Calculated properties

* elementary step RhCl3* → RhCl2* + Cl* on Al-covered Rh(111) with 11.9 preadsorbed Al atoms per nm², 1.01 nm² of surface per periodic cell: r2SCAN+rVV10//rev-vdW-DF2 (remark: the same calculation in rev-vdW-DF2 missed its lab check on clean surfaces' barriers; the energy of spin polarization is rev-vdW-DF2's; the search may have missed a lower arrangement of the layer; no saddle, as the path falls straight to the products; the slab's lower magnetic state isn't used; a reactant or product has no intact minimum) energy of the proposed path's top relative to the gas-phase reactant -2.74 eV